MgLi2GeS4 (I-42m)
functional: DFT (r2SCAN)
theoretical energy band gap: 3.0 eV

NaLiHfF6 (sodium lithium hafnium fluoride) (P312)
functional: WC
theoretical energy band gap: 7.7 eV

Ac4SiGeI4 (P2/m), +1.2% equibiaxial strain in (001)
functional: rev-vdW-DF2
theoretical energy band gap: 0.4 eV

Ba2CaB2Se6 (C2/m)
functional: hybrid DFT (HSE06)
theoretical energy band gap: 2.6 eV

CaFeSb2O6 (R3)
functional: HSE12s
theoretical energy band gap: 2.1 eV

LiNaAl2Se4 (lithium sodium aluminum selenide) (Fmm2)
functional: DFT (PBEsol)
theoretical energy band gap: 1.8 eV

AgH4WNSe4 (I-4)
functional: DD-RSH-CAM
theoretical energy band gap: 2.3 eV

Y2Mn2Ga2C (yttrium manganese gallium carbide) (C2/m)
functional: PBEsol+DMFT
theoretical energy band gap: 0.0 eV

C (C2/m)
functional: DFT (r2SCAN)
theoretical energy band gap: 3.8 eV
experimental value: C (diamond, Fd-3m): band gap 5.5 eV (300 K)

InSbTe2 (R3m)
functional: DFT-LDA
theoretical energy band gap: 0.0 eV

WSO6 (Cmmm)
functional: DFT (PBEsol)
theoretical energy band gap: 1.0 eV

SnSi4 (tin silicide) (I-4m2), +2% equibiaxial strain in (001)
functional: hybrid DFT (HSE06)
theoretical energy band gap: 0.7 eV

K2BaMnV2O8 (P-3m1), -1% biaxial strain in the (11-20) plane
functional: hybrid DFT (HSE06)
theoretical energy band gap: 3.7 eV

Pb3SnSe3Te (Amm2)
functional: hybrid DFT (HSE06)
theoretical energy band gap: 0.2 eV

HfSSe (P63mc), -0.75% axial strain in the [1-100] direction
functional: r2SCAN+rVV10
theoretical energy band gap: 1.0 eV

intermetallic FePt2Pd6 (C2/m), under +1.5% shear between [001] and [010]
functional: DFT (PBEsol)
theoretical energy band gap: 0.0 eV

C8H6N2O2S4 (P-1)
functional: rVV10
theoretical energy band gap: 1.0 eV

intermetallic Ni7Sn (P-6m2), -3.6% equibiaxial strain in (0001)
functional: DFT (r2SCAN)
theoretical energy band gap: 0.0 eV

Ca7Bi3O2 (calcium bismuth oxide) (I4/mmm), +1.6% equibiaxial strain in (001)
functional: hybrid DFT (HSE06)
theoretical energy band gap: 0.0 eV

GaB2N2P (Fmm2)
functional: r2SCAN+rVV10
theoretical energy band gap: 1.6 eV

Hf3Zr6Ti3Fe2Se4 (P31m)
functional: hybrid DFT (HSE06)
theoretical energy band gap: 0.0 eV

CuAuInAlTe4 (I-4), -1.6% equibiaxial strain in (110)
functional: HISS
theoretical energy band gap: 1.1 eV

Pb4Sn3S6Se (Cm)
functional: DFT-LDA
theoretical energy band gap: 0.2 eV

La8Pt2Se2TeS3 (C2/m), (100) in-plane biaxial strain of -2.25%, no out-of-plane cell relaxation
functional: MVS
theoretical energy band gap: 0.0 eV